Computed values

crystal & system & method & remark & length of the shortest adsorbate-to-surface N-Ti bond [Å] \\
\hline
HfCp(NMe2)3 adsorbed on bare C54-TiSi2(001) & coverage 0.64 per nm², intact & optB88-vdW & partly dissociated, with a bond stretched by over 18%; the thin slab distorts; the surface is metastable, as it has a lower form & 2.20 \\